First-principles data

Compound  Space group  Functional  Result
SrCdIn2Cl6  P4mm  r2SCAN+SOC  valence-band spin splitting 0.00 meV; conduction-band spin splitting Δc 0.00 meV; spin-splitting strength α in the conduction band 0.08 eV Å
rhombohedral Sr2AgN  R-3m  r2SCAN+SOC  valence-band spin splitting 0.00 meV; valence-band spin-splitting coefficient α 0.00 eV Å; conduction-band spin splitting Δc 0.00 meV; spin-splitting strength α in the conduction band 0.00 eV Å
orthorhombic SiH2S  Pmmn  r2SCAN+SOC  valence-band spin splitting 0.00 meV; valence-band spin-splitting coefficient α 0.00 eV Å; conduction-band spin splitting Δc 0.00 meV; spin-splitting strength α in the conduction band 0.00 eV Å
FrLiWO4  I-4  r2SCAN+SOC  valence-band spin splitting 1 meV; conduction-band spin splitting Δc 0.00 meV
tetragonal Tl6SCl4  P4/mnc  r2SCAN+SOC  valence-band spin splitting 0.00 meV; valence-band spin-splitting coefficient α 0.00 eV Å; conduction-band spin splitting Δc 0.00 meV; spin-splitting strength α in the conduction band 0.00 eV Å
monoclinic NaIn(PO4)F  C2/c  r2SCAN+SOC  valence-band spin splitting 0.00 meV; valence-band spin-splitting coefficient α 0.00 eV Å; conduction-band spin splitting Δc 0.00 meV; spin-splitting strength α in the conduction band 0.00 eV Å
trigonal Nb3SBr7  P3m1  r2SCAN+SOC  valence-band spin splitting 3 meV; conduction-band spin splitting Δc 5 meV; spin-splitting strength α in the conduction band 0.06 eV Å
orthorhombic KSbF4  Pmmn  r2SCAN+SOC  valence-band spin splitting 0.00 meV; valence-band spin-splitting coefficient α 0.00 eV Å; conduction-band spin splitting Δc 0.00 meV; spin-splitting strength α in the conduction band 0.00 eV Å
C19H14N2  P-1  r2SCAN+SOC  valence-band spin splitting 0.00 meV; valence-band spin-splitting coefficient α 0.00 eV Å; conduction-band spin splitting Δc 0.00 meV; spin-splitting strength α in the conduction band 0.00 eV Å
trigonal RbNaPoCl6  P312  r2SCAN+SOC  valence-band spin splitting 13 meV; conduction-band spin splitting Δc 160 meV
monoclinic CdSnGeO5  C2/c  r2SCAN+SOC  valence-band spin splitting 0.00 meV; valence-band spin-splitting coefficient α 0.00 eV Å; conduction-band spin splitting Δc 0.00 meV; spin-splitting strength α in the conduction band 0.00 eV Å
monoclinic AlTaO4  C2/m  r2SCAN+SOC  valence-band spin splitting 0.00 meV; valence-band spin-splitting coefficient α 0.00 eV Å; conduction-band spin splitting Δc 0.00 meV; spin-splitting strength α in the conduction band 0.00 eV Å
monoclinic C7H13NO8  P21  r2SCAN+SOC  valence-band spin splitting 0.00 meV; conduction-band spin splitting Δc 0.00 meV
tetragonal Rb2SnBr6  I4/m  r2SCAN+SOC  valence-band spin splitting 0.00 meV; valence-band spin-splitting coefficient α 0.00 eV Å; conduction-band spin splitting Δc 0.00 meV; spin-splitting strength α in the conduction band 0.00 eV Å
Li8TiO6  P63cm  r2SCAN+SOC  valence-band spin splitting 0.00 meV; conduction-band spin splitting Δc 0.00 meV
triclinic K2NaH2IO6·4H2O  P-1  r2SCAN+SOC  valence-band spin splitting 0.00 meV; valence-band spin-splitting coefficient α 0.00 eV Å; conduction-band spin splitting Δc 0.00 meV; spin-splitting strength α in the conduction band 0.00 eV Å
orthorhombic SrPb2HgF8  Pmmm  r2SCAN+SOC  valence-band spin splitting 0.00 meV; valence-band spin-splitting coefficient α 0.00 eV Å; conduction-band spin splitting Δc 0.00 meV; spin-splitting strength α in the conduction band 0.00 eV Å
AgIn2F7  R-3m  r2SCAN+SOC  valence-band spin splitting 0.00 meV; valence-band spin-splitting coefficient α 0.00 eV Å; conduction-band spin splitting Δc 0.00 meV; spin-splitting strength α in the conduction band 0.00 eV Å
monoclinic C11H8F7N2O3PS  Pc  r2SCAN+SOC  valence-band spin splitting 0.00 meV; conduction-band spin splitting Δc 0.00 meV
triclinic C4H6N4O4  P-1  r2SCAN+SOC  valence-band spin splitting 0.00 meV; valence-band spin-splitting coefficient α 0.00 eV Å; conduction-band spin splitting Δc 0.00 meV; spin-splitting strength α in the conduction band 0.00 eV Å
Rb2Be2Si2O7  Pnn2  r2SCAN+SOC  valence-band spin splitting 0.00 meV; conduction-band spin splitting Δc 0.00 meV
monoclinic C10H10Na2O8S2  P21/c  r2SCAN+SOC  valence-band spin splitting 0.00 meV; valence-band spin-splitting coefficient α 0.00 eV Å; conduction-band spin splitting Δc 0.00 meV; spin-splitting strength α in the conduction band 0.00 eV Å
Rb2KInSb2  Ibam  r2SCAN+SOC  valence-band spin splitting 0.00 meV; valence-band spin-splitting coefficient α 0.00 eV Å; conduction-band spin splitting Δc 0.00 meV; spin-splitting strength α in the conduction band 0.00 eV Å
RbTlGeO3  P-1  r2SCAN+SOC  valence-band spin splitting 0.00 meV; valence-band spin-splitting coefficient α 0.00 eV Å; conduction-band spin splitting Δc 0.00 meV; spin-splitting strength α in the conduction band 0.00 eV Å
monoclinic Rb2Li2HfSe4  C2/m  r2SCAN+SOC  valence-band spin splitting 0.00 meV; valence-band spin-splitting coefficient α 0.00 eV Å; conduction-band spin splitting Δc 0.00 meV; spin-splitting strength α in the conduction band 0.00 eV Å
tetragonal Fr2PbF4  I4/mmm  r2SCAN+SOC  valence-band spin splitting 0.00 meV; valence-band spin-splitting coefficient α 0.00 eV Å; conduction-band spin splitting Δc 0.00 meV; spin-splitting strength α in the conduction band 0.00 eV Å
triclinic C16H22N10O10  P-1  r2SCAN+SOC  valence-band spin splitting 0.00 meV; valence-band spin-splitting coefficient α 0.00 eV Å; conduction-band spin splitting Δc 0.00 meV; spin-splitting strength α in the conduction band 0.00 eV Å
C19H12N2O2  C2221  r2SCAN+SOC  valence-band spin splitting 0.00 meV; conduction-band spin splitting Δc 0.00 meV
BaC2O4·2H2O  P21/c  r2SCAN+SOC  valence-band spin splitting 0.00 meV; valence-band spin-splitting coefficient α 0.00 eV Å; conduction-band spin splitting Δc 0.00 meV; spin-splitting strength α in the conduction band 0.00 eV Å
tetragonal OsGa3  P42/mnm  r2SCAN+SOC  valence-band spin splitting 0.00 meV; valence-band spin-splitting coefficient α 0.00 eV Å; conduction-band spin splitting Δc 0.00 meV; spin-splitting strength α in the conduction band 0.00 eV Å
Na3IrH6  Pnma  r2SCAN+SOC  valence-band spin splitting 0.00 meV; valence-band spin-splitting coefficient α 0.00 eV Å; conduction-band spin splitting Δc 0.00 meV; spin-splitting strength α in the conduction band 0.00 eV Å
cubic BiCoS  P213  r2SCAN+SOC  valence-band spin splitting 180 meV; conduction-band spin splitting Δc 22 meV